## reaction Ni(iPr-amd)2* → Ni(iPr-amd)* + iPr-amd* on Ni/Si-terminated NiSi(111) precovered with 3.9 I per nm², 1.54 nm² cell, iPr-amd: N,N'-diisopropylacetamidinate
optB88-vdW//rev-vdW-DF2 results
remark: the same calculation in rev-vdW-DF2 missed its lab check on clean surfaces' barriers; the surface itself rearranges; the layer rearranges into a higher form than its reference, and a lower one may exist; close to its periodic image, so may depend on the cell's size; the path may rise further; a lower path may have been missed; getting through the layer probably has a higher barrier; only an estimate, as no saddle converged
activation barrier from the adsorbed reactant: 0.42 eV
energy of the transition state relative to the gas-phase reactant: -1.38 eV

## decomposition of chemisorbed or physisorbed AlF3 to surface-bound AlF2 and F on Al/Ru-terminated RuAl(110)
r2SCAN+rVV10//rev-vdW-DF2 results
remark: the same calculation in rev-vdW-DF2 missed its lab check; the slab's lower magnetic state isn't used
activation barrier from the adsorbed reactant: 0.71 eV
energy of the transition state relative to the gas-phase reactant: -1.24 eV

## the reaction cyclo[C(CH2CH3)(O)CHCCHCH]* → cyclo[C(CH2CH3)(O)CHCCCH]* + H* on Ir(100)
RPBE//rev-vdW-DF2 results
activation barrier from the adsorbed reactant: 0.51 eV

## elementary step CH3CH(CH3)OH* ⟶ CH3CH(CH3)O* + H* on a Ru(0001) surface precovered with 4-isopropyltoluene at 0.6 nm⁻², 1.59 nm² cell, cymene: p-cymene
RPBE//rev-vdW-DF2 results
remark: the reactant is unbound in this method, so this means little
activation barrier from the adsorbed reactant: 0.80 eV

## the reaction Co(iPr-amd)2* → Co(CH3CH(CH3)NC(CH2)NCH(CH3)CH3)(iPr-amd)* + H* on Si-terminated CoSi2(111) precovered with 6.1 Co per nm², 1.49 nm² cell, iPr-amd: N,N'-diisopropylacetamidinate
r2SCAN+rVV10//rev-vdW-DF2 results
remark: the same calculation in rev-vdW-DF2 missed its lab check on clean surfaces' barriers; the program warned about an electronic state; may include the slab's own magnetism; may be bound too weakly, as this method favours another spin
activation barrier from the adsorbed reactant: 0.82 eV

## reaction Rh(acac)(cod)* → Rh(acac)* + cod* on Rh(111) precovered with 5.1 O per nm², 1.57 nm² cell, acac: acetylacetonate, cod: 1,5-cyclooctadiene
optB88-vdW//rev-vdW-DF2 results
remark: the same calculation in rev-vdW-DF2 missed its lab check on clean surfaces' barriers; the barrier may be far too high, as the path may not begin at the reactant's lowest pose; only an estimate, as no saddle converged
activation barrier from the adsorbed reactant: 1.92 eV

## decomposition of chemisorbed or physisorbed HN(CH3)2 to surface-bound N(CH3)2 and H on Si/Ti-terminated Ti5Si3(0001)
r2SCAN+rVV10//rev-vdW-DF2 results
remark: the same calculation in rev-vdW-DF2 missed its lab check; run without spin, with rev-vdW-DF2's change with spin added; the program warned about an electronic state
activation barrier from the adsorbed reactant: 0.80 eV
energy of the transition state relative to the gas-phase reactant: -0.73 eV

## splitting of adsorbed HCHO into adsorbed CH2 and one oxygen adatom on the silicon-terminated (210) face of HfSi (axis lengths b < c < a)
RPBE//rev-vdW-DF2 results
activation barrier from the adsorbed reactant: 0.91 eV
energy of the transition state relative to the gas-phase reactant: -0.29 eV